First-principles data

a ferroelectric Pca2_1 HfO2(001) film sandwiched between Ti-terminated TiN(111) electrodes under short-circuit conditions (8 cation planes thick, rock-salt TiN strained to fit the film, abrupt single-domain model, polarization counted from cubic fluorite, with 1/2 O removed and 1/2 N added for each outermost cation at its top interface, polarized away from the top interface, planes counted from the interface that the polarization points away from) was studied in r2SCAN+rVV10 (remark: not checked against measurements), where its average Bader charge of the cations in cation plane 7 equals 2.64 e and its average Bader charge of the cations in cation plane 8 equals 1.91 e. Within optB88-vdW//rev-vdW-DF2, the cleavage of adsorbed CH3 to adsorbed CH2 plus adsorbed H on Al/Co-terminated CoAl(110) precovered to 7.7 CH3 per nm² (slab area 0.91 × 10⁻¹⁴ cm² per cell) (remark: the same calculation in rev-vdW-DF2 missed its lab check on clean surfaces' barriers; the program warned about an electronic state) is found to have an ETS − EIS, with the adsorbed reactant as initial state of 0.56 eV. The etch step (*Ge)GeF3 + HF(g) + NH3(g) → *GeH + GeF4(g) + NH3(g) (HF breaking the last Ge-Ge back bond, with NH3 as the proton's relay; once the site has reacted with 2 HF) on H-Ge(100) surface (2×1, 1 H on each dimer atom) (simulation box with 1.28 nm² in-plane area) was studied in HSE06-D3(BJ)//r2SCAN+rVV10 (remark: its k-points omit Γ, so the gap may be too wide; may include the relief of strain in an etched pit), where its calculated HOMO–LUMO gap of the thin slab after the step (including surface states, any gaseous product removed) equals 1.88 eV, its position of the slab's highest occupied electronic level after the step and loss of any gaseous product (vacuum level set to zero) equals -5.14 eV and its bottom of the slab's unoccupied states relative to vacuum at the end of the step, with any evolved gas removed equals -3.26 eV. Within HSE06 hybrid DFT, Li on Ga's site next to Zn on Ga's site in wurtzite GaN [P63mc] (in its lowest form at each charge) (remark: not checked against measurements) is found to have a lowest principal elastic dipole moment at charge -1 and EF = Ev (positive sign: defect expands the lattice) of 3.9 eV, an intermediate principal value of the force dipole tensor (elastic dipole, positive for dilation of the crystal) in the -1 charge state, EF at the valence band top of 7.0 eV and a P_max(q = -1, EF = E_VBM), largest eigenvalue of the elastic dipole tensor (positive = expansion) of 7.8 eV. A Zn atom (neighbours O at 1.87, 1.92, 2.02 and 2.08 Å; nearest metal Zn at 2.69 Å; 2.59 Å from the defect) at interstitial H (charge +1; as a hydroxyl; nearest metals Zn at 2.3 Å, Zn at 2.4 Å, Zn at 2.4 Å, Zn at 2.6 Å and Ga at 3.6 Å) in a-GaZnO (Ga:Zn = 1:1) was studied in LAK ΔSCF on r2SCAN geometries (remark: not checked against measurements; a learned potential made the glass; without the cell's charged background, about 0.2 eV higher per unit of positive charge), where its ΔEB(Zn 2p) with respect to the pristine-film Zn average equals 0.00 eV. Within r2SCAN on HSE06 geometries, a substitutional Ag impurity at the Hf site (Ag(Hf)) in monoclinic HfO2 (charge 0, spin 1/2, about C1 symmetry, nucleus: Hf with 7 O at 2.04 to 2.25 Å, 3.48 Å from the atom with the most spin) (remark: the isotropic part lacks core polarization) is found to have a ¹⁷⁷Hf isotropic hyperfine parameter a_iso of -6.54 MHz and a ¹⁷⁷Hf anisotropic hyperfine parameter b (A∥ = a + 2b) of 0.35 MHz. A surface O atom (bonded to H and Al, and to Nb of the adsorbate; donating an H bond to O; 0.8 Å above the adsorbate-free surface's top heavy atom) beside intact adsorbed NbCl5 on hydroxylated α-Al2O3(0001), with 15.3 bridging OH per nm² (coverage 0.73 per nm²) was studied in PBEsol ΔSCF on r2SCAN+rVV10 geometries (remark: its lab check passed, but had no case like this; a bond of the surface opens), where its O 1s BE (vs. E_vac of the adsorbate-free surface, one-point calibration to experiment) equals 535.72 eV and its EB(O 1s) − EB(substrate O 1s) equals 1.38 eV. the reaction SiCH3* + H* → CH4* + Si* on Si-terminated HfSi(210) (axes b < c < a) was studied in r2SCAN+rVV10//rev-vdW-DF2 (remark: not checked against measurements), where its reaction energy E_rxn, non-interacting separate adsorbates equals -0.40 eV. The complex formed by a substitutional P impurity at the Si site and a substitutional Ti impurity at the Si site (P(Si)–Ti(Si)) in β-Si3N4 (charge -2, spin 1/2, about C1 symmetry, nucleus: N with 1 P at 1.66 Å, 1 Si at 1.69 Å and 1 Ti at 1.94 Å, 1.94 Å from the atom with the most spin) was studied in HSE06 hybrid DFT, where its ¹⁴N HFC principal value Aii (lowest in magnitude) equals -3.99 MHz, its ¹⁴N A-tensor eigenvalue of intermediate magnitude equals -4.54 MHz, its ¹⁴N HFC tensor principal value of greatest magnitude equals -6.15 MHz and its core-polarization correction to the ¹⁴N Fermi-contact hyperfine coupling equals 0.58 MHz. Within r2SCAN+rVV10//rev-vdW-DF2, Ti(CH3NCH2)(N(CH3)2)Cl2 adsorbed on Si-terminated C49-TiSi2(021) (axes a < c < b) (remark: the same calculation in rev-vdW-DF2 missed its lab check) is found to have a formation energy with Ti(s), CH4(g), NH3(g), HCl(g) and H2(g) as reference species of -1.36 eV. gaseous InH3(PH3) (name: trihydrido(phosphine)indium) was studied in binary-encounter-Bethe (BEB) theory on G0W0 levels//ωB97X-D3(BJ) (remark: this method missed its lab check), where its maximum total electron ionization cross section σ_max equals 10.8 Å². Within r2SCAN meta-GGA, a Ga atom (bonded to 4 O; 3.93 Å from the defect) at an O vacancy holding one H (charge -1; as H on metal; the missing O was bonded to 4 Zn; nearest metals Zn at 1.6 Å, Zn at 1.7 Å, Zn at 1.7 Å, Zn at 2.2 Å and Zn at 3.5 Å) in a-GaZnO (Ga:Zn = 1:5) (remark: not checked against measurements; a learned potential made the glass; metals trap two of the electrons, and in HSE06 such forms are almost never as stable as charge +1; without the cell's charged background, about 0.2 eV higher per unit of positive charge; with the core hole its sign may differ) is found to have an initial-state Ga 1s core-level binding energy shift relative to the Ga average in the defect-free film of 0.31 eV and an initial-state Ga 1s core-level binding energy shift relative to the same atom in the defect-free structure of 0.21 eV. An In atom (bonded to 5 O; to 6 O without the defect; 2.26 Å from the defect) at an O vacancy (charge +2; the missing O was bonded to 2 In, 1 Ga and 1 Zn; nearest metals In at 2.3 Å, Zn at 2.3 Å, In at 2.9 Å, Ga at 2.9 Å and Ga at 3.4 Å) in amorphous 2:3:1 indium-gallium-zinc oxide was studied in LAK on r2SCAN geometries (remark: such values missed their lab check, which had only other elements; a learned potential made the glass), where its ¹¹⁵In quadrupolar coupling constant C_Q equals -194 MHz. a near-interface Si dangling bond (three N neighbours) with an extra H, Si3N4 on polar-face GaN (a-Si3N4/GaN(000-1) N-face, interface 2, 1.0 Å into the a-Si3N4) was studied in r2SCAN meta-GGA (remark: one site in one model; a lower structure may be missing; a form with H as a separate proton is probably lower; not checked against measurements), where its ΔE_rxn for passivation at EF = (EC + EV)/2 of GaN (molecular H2 reservoir, negative = exothermic) equals -0.45 eV. In_3 adsorbed on the (2×1) O/Mo(110) surface with 0.50 ML O in triply coordinated sites (most favorable adsorption geometry found, cluster unreacted with the surface) was studied in r2SCAN+rVV10 (remark: this method missed its lab check), where its Eb = [n E_adatom/slab − E_cluster/slab − (n − 1) E_slab]/n equals 0.11 eV, its binding energy of one atom to the rest of the adsorbed cluster, relative to an isolated adatom (positive if bound) equals 0.17 eV and its E_bind per atom, free-atom reference (positive = stable) equals 2.85 eV. Within HSE06 on r2SCAN geometries, a Zn atom (bonded to 4 O at 1.86 to 2.05 Å) in a-GaZnO (Ga:Zn = 1:2) (melt-quench model no. 5, without defects) (remark: such values missed their lab check; a learned potential made the glass; the sign means little, as η is near 1) is found to have a ⁶⁷Zn NMR quadrupolar coupling parameter C_Q of 21.3 MHz. The etch step (*Si)2(*SiCl)SnCl + Cl(g) → (*Si)2SnCl2 + *SiCl• (Cl• breaking the Sn-Si dimer bond, from the Sn side; Sn in place of the reacting Si atom) on Si(100)-(2×1) slab fully Cl-capped at the dimers, one Cl per dimer atom (periodic surface cell, 1.18 nm² in area) was studied in r2SCAN+rVV10 (remark: not checked against measurements; without the halogen atom's spin-orbit coupling), where its energy of adsorption before the reaction step (negative if bound) equals -0.37 eV. the pre-reaction complex of the gas-phase protolysis TaI5 + CH3SH → Ta(CH3S)I4 + HI (spin singlet) was studied in ωB97X-D3(BJ), where its entropy change from the isolated reactants at 298 K and 1 bar equals -162.4 J/(mol K) and its Hirshfeld partial charge summed over the first reactant's atoms equals -0.22 e. A Cl interstitial defect (Cl(i)) in ZrSiO4 [I41/amd, no. 141] was studied in r2SCAN with HSE06 band edges (remark: a lower state may be missing; the host's gap may be too narrow), where its transition level ε(+1/-1) measured from the VBM equals 2.58 eV and its transition level ε(+1/-1) measured down from the CBM equals 3.87 eV. Within r2SCAN with HSE06 band edges, a Li interstitial defect (Li(i)) in Ga3AlP4 [P-43m, no. 215] (ordered alloy, chemical potentials referenced to the elemental phases) (remark: a lower state may be missing; not checked against measurements) is found to have an E_form (EF at midgap) of -0.29 eV and a most stable charge state with the Fermi level at midgap of 1 e. Within r2SCAN meta-GGA, planar-constrained hexagonal h-GaN with 16.7% of the cations replaced by Ca and 16.7% by Ti (εxx = εyy = 0% referred to the wurtzite phase's (0001) plane, one SQS realization, Ga32Ca8Ti8N48) (remark: not checked against measurements) is found to have a relative energy with respect to the wurtzite film of 382.6 meV per formula unit. F-adsorbed Ag(100) (θ = 0.8 F/nm², initially adsorbate-free surface) (periodic surface cell, 1.33 nm² in area) was studied in RPBE//r2SCAN+rVV10 (remark: r2SCAN+rVV10 missed its lab check on level shifts), where its surface work function equals 4.24 eV and its work function change relative to the unmodified surface equals 0.19 eV. Si3H8(a) → SiH3SiH2SiH2(a) + H(a) on Si-terminated TaSi2(10-12) predosed to a coverage of 9.2 Cl atoms/nm² (slab area 1.53 × 10⁻¹⁴ cm² per cell) was studied in harmonic transition-state theory on RPBE//rev-vdW-DF2 (remark: the surface itself rearranges; an adsorbed state may be short-lived; it may split as it lands; the layer has a lower arrangement that the search missed; the layer rearranges into a higher form than its reference, and a lower one may exist; may include a further rebuilding of the surface; the layer is metastable; getting through the layer probably has a higher barrier; the reactant is unbound in this method, so this means little), where its log10 of the forward rate constant in s⁻¹ at 200 °C equals -10.7, its log10 of the forward rate constant in s⁻¹ at 300 °C equals -6.9 and its log10 of the forward rate constant in s⁻¹ at 400 °C equals -4.3. Within DD-r2SCAN, Y on Ti's site in anatase TiO2 [I41/amd] (net spin 1 μB at charge 0 and 0 μB at charge -1) (remark: the same atoms are lower as another defect; from an extrapolated curve; such barriers missed their lab check, and real ones can be far lower) is found to have a ΔEb for e⁻ capture (Marcus), initial charge state 0 of 0.29 eV. Within TASK on r2SCAN geometries, wurtzite-phase CdSe (P6_3mc) with an In concentration of 2.4×10²⁰ cm⁻³ (1.39% of the Cd sites) (periodically arranged neutral impurities, cell dimensions from r2SCAN+rVV10 for the undoped crystal, no spin-orbit interaction) (remark: not checked against measurements) is found to have a relative band velocity at EF (doped/undoped, with the dopant-array band-folding correction) of 0.89, a Bloch character of the unfolded band at the Fermi energy of 75 %, a relative In weight in the band's Fermi-surface states of 12 % and a site-projected band weight at the Fermi surface (replaced atom, before doping) of 0.7 %. Si–Ge bond cleavage in SiH(GeH3)2-GeH3 (a cluster model of SiGe) by NH2O⁻ in aqueous solution (3 additional explicit water molecules, 1 M etchant, associative mechanism) was studied in r2SCAN-D4/SMD//B3LYP-D4 (remark: this method missed its lab check), where its Gibbs free energy of association of the separated reactants into the reactant complex at 25 °C equals 27.3 kJ mol⁻¹, its ΔG for forming the first intermediate, an adduct, from the separate reactants at 25 °C equals 6.8 kJ mol⁻¹, its Gibbs free energy of the second intermediate (bond cleaved, new group on the central atom) relative to the separated reactants at 25 °C equals 31.3 kJ mol⁻¹, its relative Gibbs energy of the third transition state (hydrogen transfer, 25 °C, separated reactants = 0) equals 61.3 kJ mol⁻¹ and its Gibbs free energy of the product complex relative to the separated reactants at 25 °C equals -35.0 kJ mol⁻¹. Ruddlesden-Popper Sr5Ti4O13 with 2 Sn for Ti in 2 formula units (lowest arrangement found, stress-free, space group Aea2, the ideal Ruddlesden-Popper cell's axes a ≤ b, single domain at 0 K and fixed strain) was studied in r2SCAN+rVV10 with PBEsol's Born charges and ε∞ (remark: this method missed its lab check; a very soft mode makes the permittivity uncertain along one axis; functionals disagree over twofold along one direction; functionals disagree on whether it's polar; its symmetry isn't settled), where its ⟨εs⟩ equals 1320, its static εr (E ∥ a) equals 1960, its static permittivity εb equals 1960 and its total (ionic + electronic) dielectric constant in the c direction equals 26.7. Within optB88-vdW//rev-vdW-DF2, the reaction Ti(CH3)Cp2* → TiCp2* + CH3* on N/Ti-terminated TiN(100) (remark: the same calculation in rev-vdW-DF2 missed its lab check; the barrier may be far too high, as the path may not begin at the reactant's lowest pose) is found to have an ETS − EIS, with the adsorbed reactant as initial state of 1.39 eV. the reaction AlCl3* + NiCl2* → AlCl4* + NiCl* on Al-terminated Ni2Al3(10-11) was studied in rev-vdW-DF2 (remark: this method puts whole depositions too far uphill), where its reaction energy E_rxn, non-interacting separate adsorbates equals 0.53 eV. Within RPBE on rescaled r2SCAN geometries, an excess oxygen atom in a-Hf41Si11N48 (single model, transition state limiting the easiest long-range path, neighbours Si (1.69 Å), Si (1.73 Å), Hf (2.34 Å), ZPE not included) (remark: not checked against measurements; for H in metallic glasses such barriers are mostly above the measured ones; a learned potential made the glass) is found to have an Ea per atom for permeation from triplet O2(g) of -2.19 eV and a diffusion energy barrier of 2.93 eV. Within HSE06 on r2SCAN geometries, an extra Ni atom in amorphous Hf2Si2O5N2 (charge +1, Fermi level at mid-gap, mean over cells' lowest sites) (remark: not checked against measurements; a learned potential made the glass) is found to have a dissolution energy with respect to a free Ni atom of -2.93 eV. Within HISS, a Si dangling bond (backed by two Si and one Ge, a centre of the Pb family) near the interface of SiO2 on strained Si0.75Ge0.25(001), lattice-matched in-plane to Si (0.9 Å into the Si0.75Ge0.25 from interface 1, total charge 0, reaction: Si-H + H2S → Si-SH + H2) (remark: one path at one site in one model; the reactants have a lower arrangement; not checked against measurements) is found to have a forward reaction barrier of 1.42 eV.